Calculated properties

Q: What does rev-vdW-DF2 give for SiCl2SiCl3* on Si-terminated t-MoSi2(112)?
A: The total net Bader charge summed over the adsorbate atoms is -0.29 e, the adsorption-induced work function change at a coverage of one adsorbate per 1.24 nm² is 0.43 eV and the highest harmonic vibrational frequency of the adsorbate is 573 1/cm.

Task: estimate the HSE06-D3(BJ)//r2SCAN+rVV10 result for the etch step (*Si)SiI3 + HCl(g) → *SiH + SiI3Cl(g) (HCl breaking the last Si-Si back bond) on Si(111):H (1 H per top Si) (1.15 nm² cell) (remark: not checked against measurements).
Answer: E_ads = E(surface + reactant) − E(surface) − E(reactant) -0.27 eV, overall reaction energy (isolated reactants to isolated products) 0.05 eV, energy of the adsorbed products relative to the separated reactants -0.54 eV and E_des of the gaseous product 0.59 eV

Q: What does r²SCAN give for an O atom (bonded to 2 In and 1 Zn; 3.20 Å from the defect) at interstitial H (charge +1; as a hydroxyl; nearest metals In at 2.5 Å, In at 2.7 Å, In at 2.7 Å, Ga at 2.7 Å and Ga at 2.8 Å) in amorphous-phase InGaZnO4 (remark: not checked against measurements; a learned potential made the glass; without the cell's charged background, about 0.2 eV higher per unit of positive charge; with the core hole its sign may differ)?
A: The initial-state chemical shift of the O 1s binding energy from its mean in the defect-free film is -0.11 eV and the ΔE_B(O 1s, initial state) with respect to the same site in the defect-free cell is 0.13 eV.

Task: estimate the optB88-vdW//rev-vdW-DF2 result for the bond scission of adsorbed CF3C(O)CC(CF3)O that gives CF2C(O)CC(CF3)O* and F* on copper (111) (remark: the same calculation in rev-vdW-DF2 missed its lab check).
Answer: barrier height from the adsorbed reactant to the transition state 0.91 eV